Calculated properties

crystal, space group, system, functional, theoretical E_gap [eV]
antifluorite lithium sulphide(110) slab, Fm-3m, 16.0 Å thick, HSE06@PBE, 4.44